Simulation summary

r2SCAN+U predicts that Ca5V3O13 (No. 147) has an incompressibility of 61 GPa.

r2SCAN gives LiBaPd (P4/nmm) an incompressibility of 28 GPa.

r2SCAN+rVV10 predicts that BaAc6Sb4Te2Se (No. 139) has an incompressibility of 53 GPa.

r2SCAN+D4 predicts that germanium ditelluride (No. 186) has an incompressibility of 24 GPa.

r2SCAN+rVV10 predicts that Ac4Si2PO8Cl (No. 11) has an incompressibility of 91 GPa.

r2SCAN predicts that RbKPdTeO5 (No. 2) has an incompressibility of 37 GPa.

r2SCAN gives Sr12Ga4Al10O32Te (No. 82) an incompressibility of 93 GPa.

r2SCAN+rVV10 predicts that AgAlGe2S4 (No. 14) has an incompressibility of 40 GPa.

r2SCAN+rVV10 predicts that LiMgAl2SbTe3 (Cm) has an incompressibility of 39 GPa.

r2SCAN predicts that rubidium hexafluorotungstate(V) (No. 148) has an incompressibility of 17 GPa.

r2SCAN gives BiFeBr4 (P4/nnc) an incompressibility of 7 GPa.

r2SCAN gives Zr6MnBi2 (No. 189) an incompressibility of 99 GPa.

r2SCAN+rVV10 predicts that NaZnSnPS (No. 160) has an incompressibility of 46 GPa.

r2SCAN+rVV10 predicts that Ca3Mg3Te2O12 (P1) has an incompressibility of 146 GPa.

r2SCAN predicts that CaCu3AlSi (No. 10) has an incompressibility of 104 GPa.

r2SCAN+rVV10 gives La3AlO (Pm-3m) an incompressibility of 73 GPa.

r2SCAN+rVV10 gives Mg3Zn12AlOF31 (No. 8) an incompressibility of 119 GPa.

r2SCAN+rVV10 gives NaPtGa2 (No. 166) an incompressibility of 48 GPa.

PBEsol gives Pd5RhTe4 (No. 5) an incompressibility of 103 GPa.

r2SCAN gives GdAl31O48 (No. 1) an incompressibility of 249 GPa.

r2SCAN gives CaZrSb2 (P-3m1) an incompressibility of 58 GPa.

r2SCAN gives Ni4In2RhRuO12 (R3) an incompressibility of 184 GPa.

r2SCAN+rVV10 gives Sr4PtBO3N (No. 129) an incompressibility of 108 GPa.

r2SCAN predicts that Gd4SiO4(AsO4)3 (No. 115) has an incompressibility of 135 GPa.